Simulation summary

## MgF2(110) surface, ligand transfer F* + Hacac → acac* + HF, which hands acac to a top Mg atom (originally bonded to 5 F), cell area 1.58 nm²
r²SCAN+rVV10 results
remark: the product has a lower form
zero-point energy correction to the reaction energy, from separated reactants to separated products: -0.11 eV